compound	symmetry	case	theory	electronic density of states near the Fermi level (within about 0.4 eV) [states/eV per atom]
trigonal Hf2CN	P-3m1	-	RPBE	0.291
rhombohedral TiHfCN	R3m	neutral antisite hafnium on the titanium sublattice, 28-atom supercell	PBEsol	0.289
tetragonal ordered Zr0.5Ti0.5N	P4/mmm	oxygen dopant on a nitrogen site (next to 4 Ti and 2 Zr), 6.25% O doping	PBE	0.409
rhombohedral GaBSb2	R3m	neutral missing gallium atom, 28-atom supercell	PBE	0.185
cubic Nb	Im-3m	lead at a substitutional site, substituted fraction x = 1/32	rev-vdW-DF2	1.269
hexagonal MgY	P-6m2	neutral missing yttrium atom (next to 3 Mg and 9 Y), 24-atom supercell	r2SCAN	0.946
tetragonal LiPt6Pd	P4/mmm	neutral missing lithium atom, 32-atom supercell	RPBE	1.088
trigonal IrSn	P-3m1	neutral missing iridium atom, 36-atom supercell	PBE	0.474
trigonal GeSi2C2Sn	P3m1	gallium dopant on a germanium site, 25% Ga doping	LDA	0.129
CaF2-type NiSi2	-	cobalt dopant on a nickel site, substituted fraction x = 1/8	LDA	0.238
NbMo3O8	-	sheet	PBEsol	0.127
tetragonal ordered PbSi1.5Ge2.5	I-4m2	phosphorus dopant on a germanium site (site 1 of 3), 10% P doping	PBEsol	0.205